Computed values

According to PBEsol on HSE06 geometries, Ca on Al's site next to Li on Al's site in wurtzite AlN (P63mc) (charge -2, spin 1/2, about Cs symmetry, nucleus: Ca with 5 N at 2.16 to 2.78 Å, part of the defect, 2.16 Å from the atom with the most spin) (remark: the isotropic part lacks core polarization) has an isotropic hyperfine coupling constant a$_{iso}$ of ⁴³Ca of -5.45 MHz and an anisotropic ⁴³Ca hyperfine constant b (A∥ = a + 2b) of -7.09 MHz.